First-principles data

compound  symmetry  system  functional  remark  average electron effective mass [m_0]
C<sub>10</sub>H<sub>6</sub>F<sub>6</sub>N<sub>2</sub>O<sub>2</sub>  P-1, no. 2  at 6 gigapascals  r2SCAN+D3(BJ)  -  1.67
InLu<sub>5</sub>N<sub>6</sub>  C2/m, no. 12  -  DFT (PBEsol)  -  0.24
K<sub>2</sub>LiAg<sub>3</sub>V<sub>2</sub>O<sub>8</sub>  P-4, no. 81  -2% (001) biaxial strain  DFT (PBEsol)  -  0.82
C<sub>2</sub>H<sub>6</sub>N<sub>10</sub>O<sub>2</sub>  P-1, no. 2  -2% (001) biaxial strain  optB86b-vdW  doubtful  3.42